DFT results

Pt2NiCu2Al5 in Cm / EAM (force field) (remark: doubtful: it relaxed to a cell whose proportions differ from the given one's by over 8%; without LO-TO splitting) / top zone-centre optical mode: 348 cm^-1
TiNbSb in P4/nmm / PBEsol (remark: without LO-TO splitting) / top zone-centre optical mode: 274 cm^-1
Cd₅Sr in F-43m / HISS (remark: without LO-TO splitting) / top zone-centre optical mode: 167 cm^-1
Hf₄N₂O₅ in I4cm / HISS (remark: without LO-TO splitting) / top zone-centre optical mode: 816 cm^-1
VFeIr2 in Pmmm / SevenNet-0 (machine-learned potential) (remark: without LO-TO splitting) / top zone-centre optical mode: 240 cm^-1
MnBSn in P21/m / PET-OMat-S (machine-learned potential) (remark: without LO-TO splitting) / top zone-centre optical mode: 762 cm^-1
CdHg₂Te₃ in F222 / PET-OMAD-S (machine-learned potential) (remark: without LO-TO splitting) / top zone-centre optical mode: 122 cm^-1
Ac₂CdO₄ in I4/mmm / N12 (remark: without LO-TO splitting) / top zone-centre optical mode: 655 cm^-1
CsRb3Zn2Sn2 in Pm / PET-OMAD-S (machine-learned potential) (remark: without LO-TO splitting) / top zone-centre optical mode: 235 cm^-1
C₂SiZr in P-4m2 / PET-MAD-S 1.6 (machine-learned potential) (remark: without LO-TO splitting) / top zone-centre optical mode: 726 cm^-1
Au₅Co in P4/mmm / PBEsol (remark: without LO-TO splitting) / top zone-centre optical mode: 212 cm^-1
CoNi₈ in I4/mmm / SevenNet-0 (machine-learned potential) (remark: without LO-TO splitting) / top zone-centre optical mode: 284 cm^-1
Ta4FeIr3 in I4/mmm / r2SCAN (remark: without LO-TO splitting) / top zone-centre optical mode: 228 cm^-1
SnCd5SeTe5 in Pm / PET-OMat-S (machine-learned potential) (remark: without LO-TO splitting) / top zone-centre optical mode: 164 cm^-1
GaMg₂Pd₂ in Immm / PET-OMat-S (machine-learned potential) (remark: without LO-TO splitting) / top zone-centre optical mode: 273 cm^-1
CeNi in Pm-3m / HSE06 (remark: without LO-TO splitting) / top zone-centre optical mode: 96 cm^-1